First-principles data

Compound & Case & Functional & Remark & log10 of the net rate per site in s⁻¹ at 150 °C, ignoring competing reactions & log10 of the net rate per site in s⁻¹ at 250 °C, ignoring competing reactions & log10 of the net rate per site in s⁻¹ at 350 °C, ignoring competing reactions \\
\hline
amorphous HfO2 with 6.7 OH per nm² & reaction O-[C3H9Si]* + Hf(OiPr)4 → O-Hf(OiPr)3* + [C3H9Si]OiPr (Hf(OiPr)4 = tetraisopropoxohafnium) at a full inhibitor layer of (dimethylamino)trimethylsilane (bound by SiMe3(NMe2) + H* → SiC3H9* + C2H7N; 2.5 per nm²), less one molecule per cell,, 1.19 nm² cell, gas at 10 Pa & transition-state theory on optB88-vdW//r2SCAN+rVV10 & not checked against measurements; an upper limit; one patch of a glass that a learned potential made; with estimated vibrations & 4.1 & 4.1 & 4.0 \\